First-principles data

- ordered In0.8Al0.2P in R3m: GGA-PBE (remark: doubtful: it includes the strain energy of another functional's geometry) formation energy per atom -0.31 eV per atom
- quartz (silicon dioxide) in P3_221: PBE+D3(BJ) calculated E_gap 5.78 eV; vs experimental value: band gap 9.0 eV (quartz, approximate)
- FeCo3, slab cut parallel to the (001) plane, approximately 8 Å thick, {111} in cubic notation: GGA-PBE DOS near E_F (about ±0.2 eV) 1.067 states/eV per atom, spin polarisation near the Fermi level -66.20 %, highest spin magnetic moment among all atomic sites 2.692 Bohr magnetons
- Ti2NbCN2 in P3m1, neutral V_Ti defect (next to 6 N), 24-atom simulation cell: GGA-PBE DOS near E_F (about ±0.4 eV) 0.338 states/eV per atom
- cesium magnesium trichloride (CsMgCl3), slab cut parallel to the (11-20) plane, ~7 Å thick, indexed on the ordered crystal's axes, outermost Cl replaced by I: GGA-PBE electron affinity χ 2.51 eV
- HfMoN2(11-20) slab in P-6m2, slab thickness = 4.4 Å: GGA-PBEsol mean NN distance 2.082 Å, geometric slab thickness excluding atomic radii 2.967 Å, closest atom–atom distance 2.018 Å
- Pb2SnSe3 in P-3m1, (11-20) surface, 8.6 Å film: HSE ionization potential 4.74 eV
- ordered In0.625Al0.125Ga0.25P0.375Sb0.625 in Pm: SevenNet-l3i5 (machine-learned potential) volume 30.1 Å3/atom